DFT results

polar Pca2_1 HfO2(111) slab between the (0001) faces of two ruthenium electrodes shorted together, 6 cation planes thick, hcp Ru strained to fit the film, abrupt single-domain model, polarization counted from cubic fluorite, polarized from bottom to top, with one O vacancy just under cation plane 6 from the bottom (by its place in the cubic fluorite), on a site that is threefold in the bulk, one per 45 Å², neutral cell by LDA on r2SCAN+rVV10 geometries (remark: not checked against measurements) -> vacancy formation energy E_f (O2 reference at 0 K, no correction) 5.20 eV
gas-phase dissociative ionization e⁻ + Ga(NH2)(NHtBu)2 → Ga(NHtBu)2⁺ + NH2 + 2 e⁻ by PBE0-D3(BJ)//ωB97X-D3(BJ) (remark: not checked against measurements) -> thermodynamic threshold energy at 0 K 9.42 eV
fully H-terminated Si(110) surface dosed with a further 1.6 H atoms per nm², recoil ejection of H from the surface, primary knock-on atom H in the topmost position, 1 H–Si bond to the slab, directed along the normal toward vacuum, 1.25 nm² cell, 0 K by DFT-r2SCAN -> H–Si distance (bond to the surface, before recoil) 1.49 angstrom, pre-kick Bader charge of the kicked H -0.62 e
the gas-phase ligand exchange Hf(N(CH3)2)4 + SiH(CH3)3 → HfH(N(CH3)2)3 + Si(CH3)3(N(CH3)2) by PBE0-D3(BJ)//ωB97X-D3(BJ) (remark: not checked against measurements) -> ΔH‡(298 K) relative to separated reactants on the singlet surface 40.9 kJ/mol
4H-carborundum, rhenium substituting for silicon, 4H polytype, charge 0, spin 1/2, on the hexagonal site of Si, about Cs symmetry, nucleus: C with 3 Si at 1.88 Å and 1 Re at 2.00 Å, 2.0 Å from the atom with the most spin, mean of 3 alike by DFT-HSE06 (remark: a mean over unlike nuclei or directions) -> isotropic ¹³C hyperfine coupling constant -13.7 MHz, axial component b of the carbon-13 hyperfine tensor (A∥ = a + 2b) 1.61 MHz, site spin magnetisation (Voronoi-cell integration) 0.020 electrons, s-projected spin magnetization within the atom's PAW sphere -0.002 electrons, site-projected net spin of p character (PAW sphere) -0.005 electrons
monoclinic hafnium(IV) oxide, sulfur-sulfur pair (S_{O}–S_{O}), charge -1, spin 1/2, on the O site with 3 Hf at a mean 2.08 Å and the O site with 3 Hf at a mean 2.08 Å, about C1 symmetry, nucleus: S with 4 Hf at 2.43 to 2.89 Å and 4 O at 2.65 to 2.74 Å, part of the defect, 2.45 Å from the atom with the most spin by DD-PBE0 on HSE06 geometries (remark: the sign means little, as η is near 1) -> ³³S nuclear quadrupole coupling constant 8.34 MHz
amorphous HfO2 film on a monolayer of WS2, O vacancy (charge +2; 3.2 Å into the amorphous HfO2 from the interface; nearest its centre are Hf at 2.1 Å, Hf at 2.2 Å and O at 2.2 Å) in a stack by PBEsol on HSE06+D3(BJ) geometries (remark: atoms' shifts narrowly missed their lab check; one small model of the interface) -> defect-induced O 1s XPS binding energy shift in the initial-state approximation, averaged over the 2 atoms forming the lower-valued of 2 sets located 2.8 Å from the center of the defect 0.43 eV, defect-induced O 1s core-level binding energy shift (initial-state approximation, single atom at 2.8 Å from the defect centre, higher-valued of 2 groups there) 0.66 eV, change in initial-state O 1s binding energy caused by the defect at one atom 3.0 Å from its centre 0.47 eV, change in initial-state O 1s binding energy caused by the defect at one atom 3.1 Å from its centre 0.51 eV, change in initial-state Hf 4f binding energy caused by the defect at one atom 3.1 Å from its centre 0.35 eV, initial-state ΔBE(O 1s) due to the defect (single atom, lower ΔBE of 2 site types 3.3 Å from defect center) 0.28 eV
reaction HCOOH* → HCOO* + H* on Ru(0001) precovered with 2.9 TMM per nm², 1.02 nm² cell, tmm: trimethylenemethane by r2SCAN+rVV10//rev-vdW-DF2 (remark: the same calculation in rev-vdW-DF2 missed its lab check on clean surfaces' barriers; the barrier may be too high, as the path starts above the reactants' lowest state; any barrier to entering the layer is left out) -> saddle-point energy with respect to the gaseous reactant -0.30 eV
amorphous In-Ga-Zn-O (In:Ga:Zn = 1:1:4), O atom (bonded to 4 Zn; 2.91 Å from the defect) at interstitial H (charge -1; as H on metal; nearest metals Zn at 1.8 Å, Ga at 1.8 Å, Zn at 2.2 Å, Zn at 2.5 Å and Zn at 2.7 Å) by HSE06 on r2SCAN geometries (remark: such values missed their lab check; a learned potential made the glass; usually not the lowest form at this charge) -> ¹⁷O C_Q 1.81 MHz
clean Cu(111) surface, band of the skeletal bend at N bonded to two C and two Cu (mixed with the antisymmetric Cu-N stretch of N bonded to two C and two Cu; the lower in wavenumber of 2 such; one mode per cell) at the reacting site after the step SiMe3(NMe2) → SiMe3* + NMe2*, simulation cell of 0.9 nm² by rev-vdW-DF2 (remark: not checked against measurements; the product may have lower forms) -> per-cell infrared absorption intensity for light polarized normal to the surface 0.0 km/mol
adsorbed AlH(CH3)I → adsorbed Al(CH3)I + adsorbed H on θ-CuAl2(101) with Al/Cu termination by optB88-vdW//rev-vdW-DF2 (remark: this method puts whole depositions too far uphill) -> reaction energy with each species adsorbed separately -0.08 eV
bare hexagonal La2O3(0001), recoil ejection of O from the surface, primary knock-on atom O in the topmost position, 3 O–La bonds to the slab, directed along the normal toward vacuum, 1.20 nm² cell, 0 K by DFT-r2SCAN (remark: on a coarse k-mesh that may miss the band edges) -> calculated electronic band gap of the surface slab before the recoil impulse 4.54 eV
a-InGaO (In:Ga = 2:1), O atom (bonded to 3 In and 1 Ga; 3.55 Å from the defect) at an O vacancy (charge 0; the missing O was bonded to 2 In and 1 Ga; nearest metals Ga at 1.6 Å, In at 1.9 Å, In at 2.6 Å, Ga at 3.1 Å and In at 3.6 Å) by DFT-r2SCAN (remark: not checked against measurements; a learned potential made the glass; with the core hole its sign may differ) -> initial-state contribution to the O 1s binding energy shift from the average over O atoms in the defect-free film -0.16 eV, initial-state chemical shift of the O 1s XPS binding energy from the same atom's defect-free value 0.05 eV
adsorbate-free TiN(100), etch step *NH2 + *NH → *N + NH3(g) (NH3 forming from NH2 and a neighbouring NH; once the site has reacted with 3 HF), cell area 1.16 nm² by RPBE//r2SCAN+rVV10 (remark: not checked against measurements; its electronic state is in doubt; the initial surface may have a lower form; the reference surface relaxed to a lower form) -> reaction energy with the adsorbed products as the final state -0.92 eV
α-cristobalite SiO2(101) with 4.9 Si-H groups per nm², O atom (in OH; bonded to H, and to Si of the surface; accepting an H bond from O) of reacted O3 (split into OH (with H from the slab, on Si) and HO2 (with H from the slab, on Si)), surface coverage 0.61 nm⁻² by r2SCAN ΔSCF on r2SCAN+rVV10 geometries (remark: not checked against measurements; other products may be lower) -> O 1s core-level shift (CLS) from O bonded to O in the free O3 molecule -3.02 eV, oxygen 1s binding energy shift excluding final-state relaxation (measured from O bonded to one neighbouring O in O3 vapour) -2.40 eV, core-hole relaxation part of ΔEB(O 1s) w.r.t. O bound to a neighbouring O in gas-phase O3 -0.62 eV
the aqueous cleavage of the Si-O bond of Si(C6H5)(OH)2-OSiH3 (a cluster model of a low-k film or a silane's monolayer) by water, 3 further explicit waters, in pure water, associative path by r2SCAN-D4/SMD//B3LYP-D4 (remark: this method missed its lab check) -> maximum Gibbs energy rise from the reactants or any minimum to a later transition state at 25 °C 76.3 kJ/mol, log10 of the Eyring rate constant per bond (s⁻¹) in pure water at 25 °C -0.6